Simulation summary

Crystal	Symmetry	System	Theory	Remark	Surface energy [J/m²]
Ni-Au compound Ni4Au3	I4/mmm, tetragonal	(100) surface, 6.9 Å slab	HSE06	doubtful: it includes the strain energy of another functional's geometry	1.02
W2MoSiC4(11-20) slab	P3m1, trigonal	6.2 Å slab	r²SCAN	doubtful: the cells may differ in a second way, such as a distortion that only some of them made, so their differences needn't come from the stated change	1.54